Simulation summary

With DFT (r2SCAN), we obtain for orthorhombic Cl1 N1 Zn2 [Pna2$_{1}$] (remark: signs depend on the cell's orientation) a Pockels tensor component r$_{13}$ (electronic part) of -0.45 pm/V, a Pockels tensor component r$_{23}$ (electronic part) of -0.61 pm/V, a Pockels tensor component r$_{33}$ (electronic part) of 1.24 pm/V, a Pockels tensor component r$_{51}$ (electronic part) of -0.43 pm/V and a Pockels tensor component r$_{42}$ (electronic part) of -0.61 pm/V.

Calculations on beta-AgGaO$_{2}$ with DFT (r2SCAN) (remark: signs depend on the cell's orientation) yield a Pockels tensor component r$_{33}$ (electronic part) of 19.9 pm/V, a Pockels tensor component r$_{23}$ (electronic part) of -1.63 pm/V, a Pockels tensor component r$_{42}$ (electronic part) of -1.62 pm/V, a Pockels tensor component r$_{13}$ (electronic part) of -1.27 pm/V and a Pockels tensor component r$_{51}$ (electronic part) of -1.23 pm/V.

Calculations on CIPS (CuInP2S6) [Cc] with r2SCAN and r2SCAN+rVV10 (remark: signs depend on the cell's orientation) yield a Pockels tensor component r$_{33}$ (electronic part) of 1.50 pm/V, a Pockels tensor component r$_{31}$ (electronic part) of 0.09 pm/V, a Pockels tensor component r$_{53}$ (electronic part) of 0.05 pm/V, a Pockels tensor component r$_{51}$ (electronic part) of 0.35 pm/V, a Pockels tensor component r$_{42}$ (electronic part) of 0.39 pm/V and a Pockels tensor component r$_{23}$ (electronic part) of 0.25 pm/V.

Calculations on monoclinic Bi6 O16 P2 Ti1 [C2] with DFT (r2SCAN) (remark: signs depend on the cell's orientation) yield a Pockels tensor component r$_{22}$ (electronic part) of -0.25 pm/V, a Pockels tensor component r$_{32}$ (electronic part) of -0.07 pm/V, a Pockels tensor component r$_{43}$ (electronic part) of -0.07 pm/V, a Pockels tensor component r$_{61}$ (electronic part) of -0.33 pm/V, a Pockels tensor component r$_{12}$ (electronic part) of -0.34 pm/V and a Pockels tensor component r$_{63}$ (electronic part) of 0.05 pm/V.

Calculations on tetragonal Cu2 O2 Se1 Te1 Y2 [P4mm] with DFT (r2SCAN) (remark: signs depend on the cell's orientation) yield a Pockels tensor component r$_{33}$ (electronic part) of 0.33 pm/V, a Pockels tensor component r$_{51}$ (electronic part) of -0.09 pm/V and a Pockels tensor component r$_{13}$ (electronic part) of -0.07 pm/V.

With DFT (r2SCAN), we obtain for stannite-type Cu$_{2}$ZnSiSe$_{4}$ (remark: signs depend on the cell's orientation) a Pockels tensor component r$_{63}$ (electronic part) of 1.82 pm/V and a Pockels tensor component r$_{41}$ (electronic part) of 1.70 pm/V.

With r2SCAN and r2SCAN+rVV10, we obtain for Ga2Te5 [Cmc21] (remark: signs depend on the cell's orientation) a Pockels tensor component r$_{33}$ (electronic part) of 9.83 pm/V, a Pockels tensor component r$_{13}$ (electronic part) of 2.49 pm/V, a Pockels tensor component r$_{51}$ (electronic part) of 3.89 pm/V, a Pockels tensor component r$_{42}$ (electronic part) of 0.03 pm/V and a Pockels tensor component r$_{23}$ (electronic part) of 0.03 pm/V.

Calculations on GeO2 [I-4m2] with DFT (r2SCAN) (remark: signs depend on the cell's orientation) yield a Pockels tensor component r$_{13}$ (electronic part) of 1.16 pm/V and a Pockels tensor component r$_{51}$ (electronic part) of 1.17 pm/V.

Calculations on monoclinic La1 P2 [Cc] with DFT (r2SCAN) (remark: signs depend on the cell's orientation) yield a Pockels tensor component r$_{11}$ (electronic part) of 2.77 pm/V, a Pockels tensor component r$_{33}$ (electronic part) of -0.87 pm/V, a Pockels tensor component r$_{42}$ (electronic part) of 1.34 pm/V, a Pockels tensor component r$_{62}$ (electronic part) of 0.64 pm/V, a Pockels tensor component r$_{23}$ (electronic part) of 1.30 pm/V and a Pockels tensor component r$_{21}$ (electronic part) of 0.60 pm/V.

With r2SCAN and r2SCAN+rVV10, we obtain for orthorhombic Ba2 Mg1 Sb2 [Cmc2$_{1}$] (remark: signs depend on the cell's orientation) a Pockels tensor component r$_{33}$ (electronic part) of -0.23 pm/V, a Pockels tensor component r$_{23}$ (electronic part) of 0.51 pm/V, a Pockels tensor component r$_{42}$ (electronic part) of 0.48 pm/V, a Pockels tensor component r$_{13}$ (electronic part) of -0.21 pm/V and a Pockels tensor component r$_{51}$ (electronic part) of -0.22 pm/V.

With r2SCAN and r2SCAN+rVV10, we obtain for BaSe2S [P-421m] (remark: signs depend on the cell's orientation) a Pockels tensor component r$_{41}$ (electronic part) of 0.34 pm/V and a Pockels tensor component r$_{63}$ (electronic part) of 0.29 pm/V.

With DFT (r2SCAN), we obtain for rhombohedral Bi1 Ca1 O3 [R3] (remark: signs depend on the cell's orientation) a Pockels tensor component r$_{33}$ (electronic part) of 2.16 pm/V, a Pockels tensor component r$_{41}$ (electronic part) of 0.00 pm/V, a Pockels tensor component r$_{51}$ (electronic part) of 0.33 pm/V, a Pockels tensor component r$_{13}$ (electronic part) of 0.26 pm/V, a Pockels tensor component r$_{11}$ (electronic part) of 0.33 pm/V and a Pockels tensor component r$_{22}$ (electronic part) of -2.06 pm/V.

Calculations on hexagonal O4 P1 Tl3 [P6$_{3}$] with DFT (r2SCAN) (remark: signs depend on the cell's orientation) yield a Pockels tensor component r$_{33}$ (electronic part) of 2.37 pm/V, a Pockels tensor component r$_{51}$ (electronic part) of -0.59 pm/V, a Pockels tensor component r$_{13}$ (electronic part) of -0.62 pm/V and a Pockels tensor component r$_{41}$ (electronic part) of 0.00 pm/V.

With DFT (r2SCAN), we obtain for orthorhombic Be1 Cd1 Se2 [Pna2$_{1}$] (remark: signs depend on the cell's orientation) a Pockels tensor component r$_{33}$ (electronic part) of 2.07 pm/V, a Pockels tensor component r$_{23}$ (electronic part) of -1.01 pm/V, a Pockels tensor component r$_{42}$ (electronic part) of -1.02 pm/V, a Pockels tensor component r$_{51}$ (electronic part) of -0.60 pm/V and a Pockels tensor component r$_{13}$ (electronic part) of -0.63 pm/V.

With DFT (r2SCAN), we obtain for Sr2CaWN4 [Pmn21] (remark: signs depend on the cell's orientation) a Pockels tensor component r$_{33}$ (electronic part) of 1.39 pm/V, a Pockels tensor component r$_{13}$ (electronic part) of -0.90 pm/V, a Pockels tensor component r$_{23}$ (electronic part) of -0.89 pm/V, a Pockels tensor component r$_{51}$ (electronic part) of -0.90 pm/V and a Pockels tensor component r$_{42}$ (electronic part) of -0.86 pm/V.

Calculations on SrSi6N8 [Imm2] with DFT (r2SCAN) (remark: signs depend on the cell's orientation) yield a Pockels tensor component r$_{23}$ (electronic part) of -0.24 pm/V, a Pockels tensor component r$_{13}$ (electronic part) of -0.11 pm/V, a Pockels tensor component r$_{33}$ (electronic part) of 0.87 pm/V, a Pockels tensor component r$_{42}$ (electronic part) of -0.23 pm/V and a Pockels tensor component r$_{51}$ (electronic part) of -0.11 pm/V.

Calculations on triclinic La1 N3 V1 [P1] with DFT (r2SCAN) (remark: signs depend on the cell's orientation) yield a Pockels tensor component r$_{33}$ (electronic part) of -2.67 pm/V, a Pockels tensor component r$_{51}$ (electronic part) of -2.31 pm/V, a Pockels tensor component r$_{11}$ (electronic part) of -0.45 pm/V, a Pockels tensor component r$_{13}$ (electronic part) of -2.02 pm/V, a Pockels tensor component r$_{22}$ (electronic part) of 0.04 pm/V and a Pockels tensor component r$_{32}$ (electronic part) of -0.62 pm/V.

Calculations on Ag5BiF8 [I-4m2] with DFT (r2SCAN) (remark: signs depend on the cell's orientation) yield a Pockels tensor component r$_{51}$ (electronic part) of 0.53 pm/V and a Pockels tensor component r$_{13}$ (electronic part) of 0.56 pm/V.

Calculations on Ca4Ti4GeSi3O20 [P1] with DFT (r2SCAN) (remark: signs depend on the cell's orientation) yield a Pockels tensor component r$_{22}$ (electronic part) of -0.52 pm/V, a Pockels tensor component r$_{21}$ (electronic part) of 0.15 pm/V, a Pockels tensor component r$_{62}$ (electronic part) of 0.15 pm/V, a Pockels tensor component r$_{12}$ (electronic part) of -0.14 pm/V, a Pockels tensor component r$_{61}$ (electronic part) of -0.12 pm/V and a Pockels tensor component r$_{11}$ (electronic part) of 0.16 pm/V.

Calculations on tetragonal Be1 S5 Zn4 [I$\bar{4}$m2] with DFT (r2SCAN) (remark: signs depend on the cell's orientation) yield a Pockels tensor component r$_{51}$ (electronic part) of 1.07 pm/V and a Pockels tensor component r$_{13}$ (electronic part) of 1.08 pm/V.

With DFT (r2SCAN), we obtain for luzonite Ga3AlAs4 [P-43m] (remark: signs depend on the cell's orientation) a Pockels tensor component r$_{41}$ (electronic part) of -2.77 pm/V.

With r2SCAN and r2SCAN+rVV10, we obtain for Cs2S3 [Cmc21] (remark: signs depend on the cell's orientation) a Pockels tensor component r$_{33}$ (electronic part) of -9.26 pm/V, a Pockels tensor component r$_{51}$ (electronic part) of -5.14 pm/V, a Pockels tensor component r$_{13}$ (electronic part) of -4.26 pm/V, a Pockels tensor component r$_{42}$ (electronic part) of -1.30 pm/V and a Pockels tensor component r$_{23}$ (electronic part) of -1.34 pm/V.

Calculations on monoclinic Ca2 N8 Si5 [Cc] with DFT (r2SCAN) (remark: signs depend on the cell's orientation) yield a Pockels tensor component r$_{13}$ (electronic part) of 0.03 pm/V, a Pockels tensor component r$_{23}$ (electronic part) of -0.25 pm/V, a Pockels tensor component r$_{33}$ (electronic part) of 0.15 pm/V, a Pockels tensor component r$_{42}$ (electronic part) of -0.24 pm/V, a Pockels tensor component r$_{62}$ (electronic part) of 0.13 pm/V and a Pockels tensor component r$_{11}$ (electronic part) of -0.08 pm/V.

With DFT (r2SCAN), we obtain for PN2H [P212121] (remark: signs depend on the cell's orientation) a Pockels tensor component r$_{41}$ (electronic part) of 1.25 pm/V, a Pockels tensor component r$_{63}$ (electronic part) of 1.17 pm/V and a Pockels tensor component r$_{52}$ (electronic part) of 1.11 pm/V.